Simulation summary

Calculations on the (110) surface of L10 GaMn (space group P4/mmm, #123) (thickness t = 5.6 Å) with SevenNet-0 (machine-learned potential) yield a surface energy of 1.30 J/m². With BLYP, we obtain for the (11-20) surface of MgO<sub>2</sub>Zn (space group P3m1, #156) (thickness t = 9.9 Å) (remark: doubtful: it includes the strain energy of another functional's geometry) a surface energy of 1.04 J/m². Calculations on the (100) surface of CoFe (space group Cmmm, #65) (thickness t = 9.9 Å) with EAM (force field) yield a surface energy of 2.00 J/m². Calculations on the (11-20) surface of AsBiGaIn (space group R3m, #160) (thickness t = 6.6 Å) with r2SCAN (remark: doubtful: it includes the strain energy of another functional's geometry) yield a surface energy of 0.48 J/m². Calculations on the (100) surface of IrO<sub>4</sub>Pt (space group P-42<sub>1</sub>m, #113) (thickness t = 9.1 Å) with SevenNet-0 (machine-learned potential) yield a surface energy of 0.91 J/m². Calculations on the (11-20) surface of Al<sub>2</sub>Ga<sub>3</sub>P<sub>5</sub> (space group R3m, #160) (thickness t = 5.8 Å) with PET-OMAD-S+D3(BJ) (machine-learned potential) yield a surface energy of 1.27 J/m². Calculations on the (110) surface of fcc copper (thickness t = 5.1 Å) with SevenNet-0 (machine-learned potential) yield a surface energy of 1.55 J/m². When Cu (Fm-3m) is measured, the mean surface energy is 1.73 J/m² (at high temperature, zero creep). Calculations on the (11-20) surface of ScInN2 (space group R-3m) (4.9 Å film) with PBE yield a surface energy of 2.10 J/m².